Simulation summary

compound	space group	functional	remark	formation energy [eV per atom]	experiment
In2GaAlSbAs3	Pmm2	DFT (LDA)	-	-0.2	-
titanium iridium silicide (TiIrSi2)	Pmn2_1	PET-MAD-S 1.6 (machine-learned potential)	-	-0.6	-
germanium(II) telluride	P4/nmm	PET-OMat-S (machine-learned potential)	-	-0.1	GeTe (R3m): formation enthalpy -33.5 kJ/mol
ZrGeSi4N8	F-43m	SCAN	-	-1.0	-
Mn-Co compound Mn3Co	Pm-3m	DFT-PBE	doubtful	0.0	-
yttrium monoaluminate	R-3c	DFT (LDA)	doubtful: it includes the strain energy of another functional's geometry	-3.8	YAlO3 (perovskite, Pnma): formation enthalpy -1813.4 kJ/mol, or -3.7589 eV/atom (298 K)
Hf3CN2	P2/m	DFT-r2SCAN	-	-1.8	-
Zn2SnGeN4	Pc	DFT-PBE	-	-0.1	-